Simulation summary

* low-density non-crystalline InGaZnO₄ (mass density 4.75 g/cm³), In atom (bonded to 5 O; 3.53 Å from the defect) at interstitial H (charge +1; as a hydroxyl; nearest metals In at 2.5 Å, In at 2.6 Å, In at 2.7 Å, Zn at 2.9 Å and Ga at 3.2 Å): r²SCAN (remark: such values missed their lab check, which had only other elements; a learned potential made the glass) quadrupole coupling C_Q of ¹¹⁵In -284 MHz, field-gradient asymmetry η 0.24